DFT results

Within GGA-PBEsol, ordered In2STe0.5Se1.5 (space group No. 1) (remark: doubtful) is found to have a mean electronic relative permittivity of 8.276 and a long-wavelength refractive index (mean over directions) of 2.877. Within PET-MAD-S 1.6 (machine-learned potential), Zn2Si (space group No. 225) (biaxially strained by +2% in the (001) plane) is found to have an energy relative to the unstrained cell of 3.290 meV/atom and a mean in-plane stress, positive in tension of 1.659 GPa. IrV (space group No. 221) was studied in HISS, where its density of states within about 0.2 eV of the Fermi level equals 0.391 states/eV per atom, its spin polarisation near the Fermi level equals 97.79 % and its largest spin moment on one atom equals 1.737 μB. Within HISS, ordered Ge0.25Sn0.75 (space group No. 67) is found to have a volume of 33 Å³/atom. Within HISS+SOC, ZnNiLaGe2 (space group No. 119) (lattice fixed to that of LaPdZnGe2) is found to have a computed band gap of 0.0 eV. TiRb2F4Cl2 (space group No. 12) was studied in r²SCAN+D3(BJ)-ATM, where its formation energy equals -3.1 eV/atom. CuGaO2 (space group No. 12) was studied in GGA-PBEsol (remark: doubtful: it relaxed to a cell whose proportions differ from the given one's by over 8%), where its shear modulus (Hill average) equals 61.42 GPa, its Young's modulus (Hill average) equals 164.1 GPa, its elastic constant C11 equals 243.6 GPa, its elastic constant C12 equals 86.99 GPa, its elastic constant C13 equals 107.3 GPa and its elastic constant C33 equals 497.3 GPa. CO2 (space group No. 33) was studied in r²SCAN+D3(BJ) (remark: doubtful: it includes the strain energy of another functional's geometry), where its formation energy equals -1.0 eV/atom.